- aqueous equilibrium [SiF3(OH)2]⁻ + HF ⇌ [SiF4(OH)(H2O)]⁻: ωB97M-V/SMD//B3LYP-D4 with 12 explicit outer waters (remark: not checked against measurements, and ωB97M-V/SMD's mean absolute error on binding constants is 1.8 log units) log K value for the reaction at 25 °C 3.7, standard Gibbs energy of reaction (ΔrG°) at 25 °C -21.2 kJ mol⁻¹
- the aqueous equilibrium [TiCl3(OH)(H2O)2] + Cl⁻ + H⁺ ⇌ [TiCl4(H2O)2] + H2O: PBE0-D3(BJ)/SMD//B3LYP-D4 with no outer waters and a literature proton hydration energy (remark: not checked against measurements, and ωB97M-V/SMD's mean absolute error on binding constants is 8.1 log units) log K value for the reaction at 25 °C 2.8